Computed values

Within HSE, Cd5Se4S in P3m1 (remark: or more) is found to have a m_h* in the heaviest direction (HSE06) of 50 m0.

BaCaTi2O6 in Amm2 was studied in HSE (remark: or more), where its m_h* in the heaviest direction (HSE06) equals 50 m0.